First-principles data

## Si2H6* → SiH3SiH2* + H* on acac-precovered Ir(211) (1.6 acac/nm²), 1.82 nm² cell, acac: acetylacetonate
rev-vdW-DF2 results
remark: this method missed its lab check on clean surfaces' barriers; the layer has a lower arrangement that the search missed; the search may have missed a lower arrangement of the layer; the saddle is mainly another motion than the bond's breaking; a reactant or product has no intact minimum
energy of the transition state relative to the gas-phase reactant: -0.48 eV

## reaction CH3CH2I* → CH2CH2I* + H* on Ru(0001) precovered with 1.3 hfac per nm², 1.59 nm² cell, hfac: hexafluoroacetylacetonate
rev-vdW-DF2 results
remark: this method missed its lab check on clean surfaces' barriers; any barrier to entering the layer is left out; a reactant or product has no intact minimum; further bonds break past the saddle
energy of the transition state relative to the gas-phase reactant: -1.50 eV

## the reaction CH3OH* → CH3O* + H* on Mo(321) precovered with 2.7 CH2CHCH2 per nm², 1.11 nm² cell
optB88-vdW//rev-vdW-DF2 results
remark: the same calculation in rev-vdW-DF2 missed its lab check on clean surfaces' barriers; any barrier to entering the layer is left out
energy of the transition state relative to the gas-phase reactant: -0.66 eV

## reaction Rh(hfac)(CO)2* → Rh(CO)2* + hfac* on Rh(111) precovered with 11.4 Al per nm², 1.57 nm² cell, hfac: hexafluoroacetylacetonate
optB88-vdW//rev-vdW-DF2 results
remark: the same calculation in rev-vdW-DF2 missed its lab check on clean surfaces' barriers; the layer has a lower arrangement that the search missed; the surface itself rearranges; the search may have missed a lower arrangement of the layer
energy of the transition state relative to the gas-phase reactant: -5.04 eV